First-principles data

Task: estimate the HSE06 result for Sn2SiC3 (No. 44) (remark: doubtful: it includes the strain energy of another functional's geometry).
Answer: mixing enthalpy with respect to F-43m SiC and F-43m SnC 62.74 meV per atom